{"compound": "the gas-phase dissociative electron attachment e⁻ + SiHEt2 → SiEt2⁻ + H", "method": "r²SCAN-D4//ωB97X-D3(BJ)", "remark": "not checked against measurements", "thermodynamic threshold energy at 0 K [eV]": 2.26}
{"compound": "gas-phase dissociative electron attachment e⁻ + ZnMe2(OMe2) → ZnMe(OMe2) + CH3⁻", "method": "B2GP-PLYP-D3(BJ)//ωB97X-D3(BJ)", "remark": "not checked against measurements", "thermodynamic threshold energy at 0 K [eV]": 3.18}
{"compound": "gas-phase dissociative ionization e⁻ + Se(OEt)2 → Se(OEt)⁺ + OEt + 2 e⁻", "method": "CCSD(T)//ωB97X-D3(BJ)", "remark": "not checked against measurements; a structure keeps a stray imaginary mode", "thermodynamic threshold energy at 0 K [eV]": 11.08}
{"compound": "gas-phase dissociative ionization e⁻ + IrCp(CO)(NH3) → IrCp(NH3) + CO⁺ + 2 e⁻", "method": "B2GP-PLYP-D3(BJ)//ωB97X-D3(BJ)", "remark": "not checked against measurements", "thermodynamic threshold energy at 0 K [eV]": 17.20}
{"compound": "loss of I⁻ from PO2I on gas-phase electron attachment to leave neutral PO2", "method": "r²SCAN-D4//ωB97X-D3(BJ)", "remark": "not checked against measurements", "thermodynamic threshold energy at 0 K [eV]": -0.83}
{"compound": "the gas-phase dissociative ionization e⁻ + PCl2(OiPr) → PCl2 + OiPr⁺ (rearranged) + 2 e⁻", "method": "r²SCAN-D4//ωB97X-D3(BJ)", "remark": "not checked against measurements", "thermodynamic threshold energy at 0 K [eV]": 9.24}
{"compound": "dissociative ionization of gaseous CH2FCH2F by electron impact to give rearranged CH2FCH2⁺, neutral F and 2 outgoing electrons", "system": "parent molecule: 1,2-difluoroethane", "method": "B2GP-PLYP-D3(BJ)//ωB97X-D3(BJ)", "remark": "this method's mean absolute error is over its lab check's limit", "thermodynamic threshold energy at 0 K [eV]": 12.38}
{"compound": "the gas-phase dissociative ionization e⁻ + OCH3 → HCHO + H⁺ + 2 e⁻", "system": "parent molecule: methoxy radical", "method": "ωB97M-V//ωB97X-D3(BJ)", "remark": "not checked against measurements", "thermodynamic threshold energy at 0 K [eV]": 14.40}
{"compound": "gas-phase dissociative ionization e⁻ + Ti(MeCp)Br3 → Ti(MeCp)Br2 + Br⁺ + 2 e⁻", "method": "PBE0-D3(BJ)//ωB97X-D3(BJ)", "remark": "not checked against measurements", "thermodynamic threshold energy at 0 K [eV]": 14.71}
{"compound": "gas-phase dissociative ionization e⁻ + NsBu2 → CH3CHNCH(CH3)CH2CH3⁺ + C2H5 + 2 e⁻", "system": "parent molecule: di-sec-butylaminyl radical", "method": "ωB97M-V//ωB97X-D3(BJ)", "remark": "not checked against measurements", "thermodynamic threshold energy at 0 K [eV]": 9.17}
{"compound": "the gas-phase dissociative electron attachment e⁻ + BiH3 → BiH2 + H⁻", "method": "ωB97M-V//ωB97X-D3(BJ)", "remark": "not checked against measurements", "thermodynamic threshold energy at 0 K [eV]": 1.71}
{"compound": "the gas-phase dissociative ionization e⁻ + HfCp(NMe2) → HfCp⁺ + NMe2 + 2 e⁻", "method": "PBE0-D3(BJ)//ωB97X-D3(BJ)", "remark": "not checked against measurements; a ground state's spin is unsure", "thermodynamic threshold energy at 0 K [eV]": 9.67}
{"compound": "reaction SiH2I2(g) + e⁻ → SiH2I⁺(g) + I(g) + 2e⁻", "method": "PBE0-D3(BJ)//ωB97X-D3(BJ)", "remark": "not checked against measurements", "thermodynamic threshold energy at 0 K [eV]": 10.78}
{"compound": "formation of the C2H4⁺/HfF4⁻ ion pair in electron collisions with free HfF4(C2H4) molecules", "method": "B2GP-PLYP-D3(BJ)//ωB97X-D3(BJ)", "remark": "not checked against measurements", "thermodynamic threshold energy at 0 K [eV]": 10.25}
{"compound": "the gas-phase dissociative ionization e⁻ + AlCl2(NMe2) → AlCl2 + NMe2⁺ + 2 e⁻", "method": "PBE0-D3(BJ)//ωB97X-D3(BJ)", "remark": "not checked against measurements; a ground state's spin is unsure; the ion is taken intact, though it has a lower isomer", "thermodynamic threshold energy at 0 K [eV]": 12.46}
{"compound": "gas-phase dissociative electron attachment e⁻ + AsMe2(NHMe) → AsMe2 + NHMe⁻", "method": "PBE0-D3(BJ)//ωB97X-D3(BJ)", "remark": "not checked against measurements", "thermodynamic threshold energy at 0 K [eV]": 2.28}
{"compound": "loss of Cl⁻ from GaCl2(NH3) on gas-phase electron attachment to leave neutral GaCl(NH3)", "method": "B2GP-PLYP-D3(BJ)//ωB97X-D3(BJ)", "remark": "not checked against measurements", "thermodynamic threshold energy at 0 K [eV]": -0.96}
{"compound": "gas-phase dissociative ionization e⁻ + TeMe(SH) → TeMe + SH⁺ + 2 e⁻", "method": "ωB97M-V//ωB97X-D3(BJ)", "remark": "not checked against measurements", "thermodynamic threshold energy at 0 K [eV]": 12.56}
{"compound": "gas-phase EI fragmentation pathway CH2FO + e⁻ → HCHO + F⁺ + 2e⁻", "system": "parent molecule: fluoromethoxy radical", "method": "CCSD(T)//ωB97X-D3(BJ)", "remark": "not checked against measurements", "thermodynamic threshold energy at 0 K [eV]": 19.07}
{"compound": "reaction SiFBr2I(g) + e⁻ → SiBr2I⁺(g) + F(g) + 2e⁻", "method": "B2GP-PLYP-D3(BJ)//ωB97X-D3(BJ)", "remark": "not checked against measurements", "thermodynamic threshold energy at 0 K [eV]": 13.64}
{"compound": "the gas-phase dissociative ionization e⁻ + RhBr → Rh⁺ + Br + 2 e⁻", "method": "CCSD(T)//ωB97X-D3(BJ)", "remark": "not checked against measurements; includes a large, rough spin-orbit shift; an atom's spin-orbit lowering may be too small", "thermodynamic threshold energy at 0 K [eV]": 10.46}
{"compound": "ionizing electron–Al(GeH3)Cl2 collision in the gas phase that yields the AlCl2 cation, a neutral GeH3 fragment and 2 free electrons", "method": "r²SCAN-D4//ωB97X-D3(BJ)", "remark": "not checked against measurements", "thermodynamic threshold energy at 0 K [eV]": 10.73}
{"compound": "the gas-phase ion-pair formation e⁻ + Sn(dmamp)2 → Sn(dmamp)⁺ + dmamp⁻ + e⁻", "system": "dmamp: 1-dimethylamino-2-methyl-2-propoxo", "method": "r²SCAN-D4//ωB97X-D3(BJ)", "remark": "not checked against measurements", "thermodynamic threshold energy at 0 K [eV]": 7.35}
{"compound": "gas-phase dissociative ionization e⁻ + AlH(OiPr) → Al(OiPr)⁺ + H + 2 e⁻", "method": "ωB97M-V//ωB97X-D3(BJ)", "remark": "not checked against measurements", "thermodynamic threshold energy at 0 K [eV]": 9.95}
{"compound": "gas-phase dissociative electron attachment e⁻ + InMe2(SiH3) → InMe(SiH3) + CH3⁻", "method": "r²SCAN-D4//ωB97X-D3(BJ)", "remark": "not checked against measurements", "thermodynamic threshold energy at 0 K [eV]": 2.52}
{"compound": "CF3CHO⁻ + H dissociation channel of electron attachment to an isolated OCH2CF3 molecule", "system": "parent molecule: 2,2,2-trifluoroethoxyl radical", "method": "CCSD(T)//ωB97X-D3(BJ)", "remark": "not checked against measurements", "thermodynamic threshold energy at 0 K [eV]": 0.59}
{"compound": "gas-phase dissociative ionization e⁻ + GeMe3(NCO) → GeMe3⁺ + NCO + 2 e⁻", "method": "PBE0-D3(BJ)//ωB97X-D3(BJ)", "remark": "not checked against measurements", "thermodynamic threshold energy at 0 K [eV]": 10.74}
{"compound": "formation of the PH3⁺/ZrCl4⁻ ion pair in electron collisions with free ZrCl4(PH3) molecules", "method": "ωB97M-V//ωB97X-D3(BJ)", "remark": "not checked against measurements", "thermodynamic threshold energy at 0 K [eV]": 8.53}
{"compound": "the gas-phase ion-pair formation e⁻ + H2NO → NH2⁺ + O⁻ + e⁻", "method": "ωB97M-V//ωB97X-D3(BJ)", "remark": "not checked against measurements", "thermodynamic threshold energy at 0 K [eV]": 13.55}
{"compound": "the gas-phase dissociative electron attachment e⁻ + SiH2(OH) → SiH(OH)⁻ + H", "method": "ωB97M-V//ωB97X-D3(BJ)", "remark": "not checked against measurements", "thermodynamic threshold energy at 0 K [eV]": 2.00}
{"compound": "gas-phase ion-pair formation e⁻ + SiMe2(nBu) → SiMe2⁻ + nBu⁺ (rearranged) + e⁻", "method": "ωB97M-V//ωB97X-D3(BJ)", "remark": "not checked against measurements", "thermodynamic threshold energy at 0 K [eV]": 9.05}
{"compound": "gas-phase dissociative ionization e⁻ + nPr → C2H4⁺ + CH3 + 2 e⁻", "system": "parent molecule: propyl radical", "method": "PBE0-D3(BJ)//ωB97X-D3(BJ)", "remark": "not checked against measurements", "thermodynamic threshold energy at 0 K [eV]": 11.39}